| Crystal | Space group | System | Theory | Remark | Result |
|---|---|---|---|---|---|
| rock-salt LaAs | Fm-3m | +4.5% biaxial strain in the (001) plane | DFT-PBE | - | ρ 5.544 g/cm³; mean nearest-neighbour (NN) spacing 3.056 Å; shortest As nearest-neighbour distance 3.056 Å; distance from arsenic to the furthest atom in its first coordination sphere 3.237 Å; ε_⊥ (normal to the (001) plane) -1.332 % |
| ordered CdTe0.5Se0.5 | No. 99 | - | rev-vdW-DF2 | - | ρ 6.963 g/cm³; mean nearest-neighbour (NN) spacing 2.932 Å; unit cell dimension a 4.165 Å; length of lattice vector c 5.929 Å; mean distance d_avg of the 3 nearest atoms from the Cd site 2.941 Å |
| TbYNi4 | F-43m | -2% biaxial strain in the (001) plane | DFT-PBEsol | - | ρ 9.308 g/cm³; mean nearest-neighbour (NN) spacing 2.583 Å; shortest Tb nearest-neighbour distance 2.875 Å; distance from terbium to the furthest atom in its first coordination sphere 3.036 Å; ε_⊥ (normal to the (001) plane) 2.323 % |
| Co3RuGeSi3 | No. 146 | - | DFT-PBE | - | ρ 7.561 g/cm³; mean nearest-neighbour (NN) spacing 2.347 Å; unit cell dimension a 6.421 Å; length of lattice vector c 8.024 Å; mean distance d_avg of the 13 nearest atoms from the Ru site 2.635 Å |
| FeSeO4 | No. 63 | - | DFT-PBEsol | not the ground state | ρ 5.074 g/cm³; unit cell dimension a 6.404 Å; mean distance d_avg of the 6 nearest atoms from the Fe site 1.878 Å |
| PdCu5Sn6 | No. 164 | - | DFT-r2SCAN | - | ρ 8.349 g/cm³; mean nearest-neighbour (NN) spacing 2.615 Å; unit cell dimension a 4.121 Å; length of lattice vector c 15.37 Å; mean distance d_avg of the 8 nearest atoms from the Pd site 2.719 Å |
| Cd2MnZnO4 | Cm | - | DFT-PBE | - | ρ 5.728 g/cm³; mean nearest-neighbour (NN) spacing 2.058 Å; unit cell dimension a 11.65 Å; b-axis length 3.443 Å; length of lattice vector c 5.998 Å; interaxial angle β in the conventional cell 99.54 degrees |
| LuLaTa2O8 | No. 3 | - | DFT-PBEsol | - | ρ 8.828 g/cm³; mean nearest-neighbour (NN) spacing 1.987 Å; unit cell dimension a 5.153 Å; b-axis length 5.534 Å; length of lattice vector c 5.338 Å; interaxial angle β in the conventional cell 96.68 degrees |